r²SCAN ΔSCF on r²SCAN+rVV10 geometries run on (101) surface of α-cristobalite SiO₂ with a single-silanol density of 4.9 nm⁻², surface O atom (bonded to H and Si, and to Zr of the adsorbate; donating an H bond to O; 0.1 Å below the adsorbate-free surface's top heavy atom) beside intact adsorbed ZrCl4, adsorption density 0.61 nm⁻² (remark: its lab check passed, but had no case like this) finished: O 1s XPS binding energy referred to the vacuum level of the surface before adsorption and calibrated to a single measured peak = 539.20 eV, XPS chemical shift of O 1s from the substrate component = 1.23 eV, initial-state component of the O 1s binding energy shift with respect to the substrate line = 1.25 eV, final-state relaxation term in BE(O 1s) − BE(substrate O 1s) = -0.02 eV
HSE06 ΔSCF on r²SCAN+rVV10 geometries run on a-Al₂O₃ functionalized with OH at 7.2 groups/nm², surface O atom (bonded to H and Al, and to Al of the adsorbate; 0.1 Å below the adsorbate-free surface's top heavy atom) beside intact adsorbed AlCl3, adsorption density 0.90 nm⁻² (remark: its lab check passed, but had no case like this; one small patch, and a learned potential made the glass; the surface is metastable, as it has a lower form; a bond of the surface opens) finished: O 1s XPS binding energy referred to the vacuum level of the surface before adsorption and calibrated to a single measured peak = 538.37 eV, XPS chemical shift of O 1s from the substrate component = 2.37 eV
PBEsol ΔSCF on r²SCAN+rVV10 geometries run on O(2×2)/Ru(0001) surface with hcp-site O at 1/4 ML coverage, O atom (bonded to H and C, and to Ru of the surface; donating an H bond to O) of intact adsorbed BuOH, adsorption density 0.99 nm⁻² (remark: its lab check passed, but had no case like this) finished: O 1s binding energy (referenced to the Fermi level, calibrated to one measured line) = 532.87 eV
r²SCAN ΔSCF on r²SCAN+rVV10 geometries run on hydroxylated monoclinic HfO₂(1̄11) surface (2.3 terminal OH/nm², 2.3 bridging OH/nm²), O atom (in C9H24HfN3O3; bonded to H and O; donating an H bond to O) of the adsorbed product of the step O-Hf(NEtMe)3* + O3 → O-Hf(NEtMe)2(NMeCHMe-OOOH)* (earlier: Hf(NEtMe)4 binds at O-H and loses NEtMe as HNEtMe), adsorption density 0.76 nm⁻² (remark: its lab check passed, but had no case like this; the product may have lower forms; less sure, as electrons probably drifted into a level that the hole pulls down) finished: O 1s XPS binding energy referred to the vacuum level of the surface before adsorption and calibrated to a single measured peak = 539.03 eV, XPS chemical shift of O 1s from the substrate component = 3.83 eV, final-state relaxation term in BE(O 1s) − BE(substrate O 1s) = 0.83 eV
HSE06 ΔSCF on r²SCAN+rVV10 geometries run on amorphous InGaZnO4 with 6.9 OH per nm², surface O atom (bonded to H, Zn and Ga; 0.5 Å below the adsorbate-free surface's top heavy atom) beside reacted hexafluoroacetylacetone (enol) (split into C5HF6O2 (on Ga) and H (on O)), coverage 0.86 per nm² (remark: its lab check passed, but had no case like this; one small patch, and a learned potential made the glass; the surface is metastable, as it has a lower form; other products may be lower) finished: O 1s XPS binding energy referred to the vacuum level of the surface before adsorption and calibrated to a single measured peak = 536.86 eV, XPS chemical shift of O 1s from the substrate component = 2.33 eV
RPBE ΔSCF on r²SCAN+rVV10 geometries run on clean (110) surface of molybdenum, O atom (bonded to C and Si) of intact adsorbed Si(OEt)4, adsorption density 0.89 nm⁻² (remark: its lab check passed, but had no case like this; partly dissociated, with a bond stretched by over 18%; the hole is probably overscreened in this small cell) finished: O 1s binding energy (referenced to the Fermi level, calibrated to one measured line) = 532.15 eV
PBEsol ΔSCF on r²SCAN+rVV10 geometries run on hydroxylated monoclinic ZrO2(001), with 7.5 bridging OH per nm², surface O atom (bonded to 2 Zr, and to Mo of the adsorbate; 0.2 Å below the adsorbate-free surface's top heavy atom) beside the adsorbed product of the step O-H* + MoO2Cl2 → O-MoO2Cl* + HCl, coverage 0.93 per nm² (remark: its lab check passed, but had no case like this; the product may have lower forms) finished: O 1s XPS binding energy referred to the vacuum level of the surface before adsorption and calibrated to a single measured peak = 535.76 eV, XPS chemical shift of O 1s from the substrate component = 0.63 eV
RPBE ΔSCF on r²SCAN+rVV10 geometries run on pristine TiN(100), O atom (bonded to C, and to Ti of the surface; O-C 1.17 Å, O-surface Ti 2.50 Å) of intact adsorbed tricarbonyl(2,3-dimethylbutadiene)ruthenium, adsorption density 0.86 nm⁻² (remark: its lab check passed, but had no case like this) finished: O 1s binding energy (referenced to the Fermi level, calibrated to one measured line) = 533.26 eV
HSE06 ΔSCF on r²SCAN+rVV10 geometries run on β-Si₃N₄(0001) surface with 6.0 NH₂ and 6.0 NH groups per nm², O atom (in C6O6W; bonded to C; 4.3 Å above the adsorbate-free surface's top heavy atom; one of 4 alike) of reacted W(CO)6 (turned into C6H2NO6W (with NH2 from the slab, on Si)), adsorption density 0.67 nm⁻² (remark: its lab check passed, but had no case like this; other products may be lower) finished: O 1s XPS binding energy referred to the vacuum level of the surface before adsorption and calibrated to a single measured peak = 537.22 eV